YAl3N4 (space group Cm), Pd on Al's site, an ordered alloy, on the 2a site with 4 N neighbours at a mean 1.95 Å / r²SCAN (remark: the spin is unsure) / on-site magnetic moment of Pd in the 0 charge state, integrated over the PAW sphere 0.41 Bohr magnetons / on-site magnetic moment of Pd in the -2 charge state, integrated over the PAW sphere 0.47 Bohr magnetons